DFT results

DFT-r2SCAN predicts that ZnNa₂SiS₄ (I4̄, no. 82) has an epitaxial strain on InP(001) at the optimal symmetry-conserving lattice match of 6.0 %, a minimum matching area on InP(001) within 2% lattice mismatch of 157 Å², a lattice mismatch strain with InP(001) for the best simple match that retains symmetry of 6.0 % and an ε_misfit on InP(001) (best simple lattice match) of 6.0 %.
DFT-r2SCAN gives PtCoFeMn (F4̄3m, no. 216) an epitaxial strain on InP(001) at the optimal symmetry-conserving lattice match of 1.4 %, a minimum matching area on InP(001) within 2% lattice mismatch of 17 Å², a lattice mismatch strain with InP(001) for the best simple match that retains symmetry of 1.4 % and an ε_misfit on InP(001) (best simple lattice match) of 1.4 %.
DFT-r2SCAN predicts that MnFe4CoRh2 (P4/mmm) has an epitaxial strain on InP(001) at the optimal symmetry-conserving lattice match of 0.9 %, a minimum matching area on InP(001) within 2% lattice mismatch of 17 Å², a lattice mismatch strain with InP(001) for the best simple match that retains symmetry of 0.9 % and an ε_misfit on InP(001) (best simple lattice match) of 0.9 %.